## reaction of H3PO4 with GeH2(SiH3)–OH (model compound for SiGe) that cleaves the Ge–O linkage in aqueous solution, associative attack at 1 molar etchant, with 3 more water molecules included explicitly
ωB97M-V/C-PCM//B3LYP-D4 results
remark: this method missed its lab check; the change with temperature is unreliable
log10 k (Eyring, per bond, k in s⁻¹, 80 °C, 1 M etchant): 3.8
log10 k (Eyring, per bond, k in s⁻¹, 160 °C, 1 M etchant): 3.8

## dimerized silicon (100)-(2×1) with one Si–H bond per dimer atom, reaction Si-H* + TaCl5 → Si-TaCl4* + HCl (ligand exchange on a hydrogen-ended surface), periodic cell with a 1.18 nm² cross section
r²SCAN+rVV10 results
remark: not checked against measurements
adsorption energy prior to reaction (negative values indicate binding): -0.77 eV
energy of reaction ΔE_r (reactants and products both separated): 0.57 eV
reaction energy from isolated reactants to adsorbed products (before desorption): 0.39 eV
energy of desorption of the volatile reaction product: 0.18 eV

## wurtzite AlN in P63mc, C substituting for N, charge +1, spin 1, about C1 symmetry, nucleus: C with 4 Al at 1.97 to 2.15 Å, part of the defect and with the most spin
DFT-HSE06 results
smallest-magnitude principal value of the ¹³C hyperfine tensor: -42.9 MHz
middle principal component of the carbon-13 HFC tensor (ordered by magnitude): 44.5 MHz
principal ¹³C hyperfine coupling constant of largest magnitude: 45.3 MHz
core-polarization correction to the ¹³C Fermi-contact hyperfine coupling: -66.0 MHz

## monoclinic HfO2, Cr substituting for Hf, charge +1, spin 1/2, about C1 symmetry, nucleus: O with 1 Cr at 1.77 Å and 2 Hf at 2.15 to 2.19 Å, 1.77 Å from the atom with the most spin
r²SCAN on HSE06 geometries results
oxygen-17 quadrupole coupling constant (QCC): -3.49 MHz
net spin within the atom's Voronoi cell: 0.020 electrons

## amorphous Al2O3 at a coverage of 7.2 OH/nm² after conversion of one O-H* site to O-Mo(NMe₂)₃* by Mo(NMe₂)₄ with release of HNMe₂, reaction Mo(NMe2)3* + H2 → MoH(NMe2)2* + HNMe2, surface cell area 1.11 nm², p = 10 Pa
transition-state theory on HSE06-D3(BJ)//r²SCAN+rVV10 results
remark: not checked against measurements; one patch of a glass that a learned potential made; the path was followed in a higher electronic state; the precursor's own reaction is doubtful; the slab has a lower form
E_a,des of the gaseous product at 250 °C (Arrhenius): 1.31 eV
log10 of the rate coefficient for desorption of the gaseous product in s⁻¹ at 250 °C: 5.8

## low-density a-InGaZnO4 (ρ = 5.53 g/cm³), Ga atom (neighbours O at 1.82, 1.84, 1.84 and 1.88 Å; nearest metal In at 2.93 Å), non-defective cell, melt-quench realization 1
HSE06 ΔSCF on r²SCAN geometries results
remark: not checked against measurements; a learned potential made the glass
ΔE_B(Ga 2p) with respect to the pristine-film Ga average: 0.02 eV

## clean (100) surface of MgO, surface Mg atom (bonded to 5 O, and to N of the adsorbate; 0.2 Å above the adsorbate-free surface's top heavy atom; one of 3 alike) beside intact adsorbed ZrCp(NMe2)3, at a coverage of 0.71/nm²
PBEsol ΔSCF on r²SCAN+rVV10 geometries results
remark: its lab check passed, but had no case like this; a bond of the surface opens
magnesium 2p3/2 core-electron binding energy shift (ΔCEBE) from the same level in the substrate: 0.44 eV

## amorphous In-Ga-Zn oxide (In:Ga:Zn = 5:1:6), O atom (of a hydroxyl; neighbours In at 2.14 Å (which has 5 O), In at 2.20 Å (6 O), Zn at 2.47 Å (5 O); H at 0.994 Å; 0.99 Å from the defect) at interstitial H (charge +1; as a hydroxyl; nearest metals In at 2.5 Å, In at 2.7 Å, In at 2.7 Å, Zn at 2.8 Å and Zn at 3.0 Å)
LAK with a full core hole on r²SCAN geometries results
remark: such values missed their lab check; a learned potential made the glass
O K-edge absorption onset shift relative to the same atom without the defect: 1.76 eV
shift in the center of gravity of the O K-edge absorption relative to the same atom without the defect: 1.40 eV

## pristine NiSi(010) in the Pnma setting with b as the smallest lattice parameter, N atom (in N2; bonded to N) of reacted N2O (split into N2 (on Ni) and O (on Si)), at a coverage of 0.89/nm²
r²SCAN on r²SCAN+rVV10 geometries results
remark: the thin slab distorts; the surface is metastable, as it has a lower form; other products may be lower
ground-state QTAIM charge of N: 0.26 e
Bader atomic charge q(N) in the core-hole final state, hole charge counted: -0.62 e
number of electrons gained by the adsorbate on core-hole formation from Bader analysis, which overestimates the charge transfer: 0.99

## the reaction cyclo[C(CHCH2)CHCHCHCH]* → cyclo[C(CHCH)CHCHCHCH]* + H* on Ir(211)
rev-vdW-DF2 results
remark: not checked against measurements
reaction energy relative to isolated adsorbed species, without coadsorbate interactions: 0.08 eV

## second intermediate in the aqueous cleavage of the Si-Si bond of SiH(OH)-Si on an edge of a ten-atom cage cut from silicon and capped with H, as on a (100) face (a cluster model of silicon) by HF2⁻, 3 further explicit waters, etchant at 1 mol/L, associative path; at this point: with the bond broken and a new group on the center
ωB97M-V/SMD//B3LYP-D4 results
partial charge on the central Si from IAO population analysis: 1.29 e
IAO atomic charge on the departing Si atom: -0.38 e
Si-F Wiberg bond order (new bond): 0.60

## SiH2F(ads) → SiH2(ads) + F(ads) on Si-terminated CoSi2(111)
RPBE//rev-vdW-DF2 results
remark: not checked against measurements
reaction energy relative to isolated adsorbed species, without coadsorbate interactions: 0.15 eV